Formula & Case & Functional & Energy difference ΔE with respect to the unstrained lattice [meV per atom] & Mean in-plane stress (σxx + σyy)/2 (negative in compression) [N/m] \\
\hline
W2Mo2S7Se & sheet, +1% biaxial strain in its plane & PET-OMat-S (machine-learned potential) & 2.772 & 1.484 \\